Simulation summary

formula	space group	case	functional	computed energy band gap [eV]
orthorhombic BaAl2Se2Te2	No. 66	under uniaxial strain of +2% in the [100] direction, other dimensions fixed	HSE	2.88